{"formula": "Rb3PbNi2F9", "sg": "P-3m1", "xc": "r²SCAN+U shifted to the HSE06 gap", "RI (long-wavelength limit)": 1.59, "electronic contribution to the dielectric constant": 2.53, "n at 589 nm": 1.61, "static electronic birefringence": 0.006, "Δn(589 nm)": 0.006, "reciprocal dispersive power": 48}
{"formula": "Cd1 Ir1 O6 Sr2", "sg": "C2/m", "xc": "r²SCAN shifted to the HSE06 gap", "RI (long-wavelength limit)": 2.39, "electronic contribution to the dielectric constant": 5.71, "n at 589 nm": 2.85, "static electronic birefringence": 0.061, "Δn(589 nm)": 0.395, "E_onset (direct absorption, α = 1/μm) [eV]": 2.14}